Calculated properties

O interstitial near the amorphous HfO2/amorphous In2O3 interface, charge-dependent bonding (+2: 1 Hf + 2 O, -2: 3 Hf), 0.3 Å within a-HfO2 from interface 2 / hybrid DFT (HSE06) (remark: one site in one model; a metastable level; the glass itself may hold the carrier; this method missed its lab check; includes rebonding) / vertical charge transition level above the VBM of amorphous In2O3 (charge +1 → 0): 2.32 eV / relaxation energy after the vertical transition from charge +1 to 0: 1.99 eV / mass-weighted structural difference between the equilibrium geometries in charge states +1 and 0: 13.3 amu^½ Å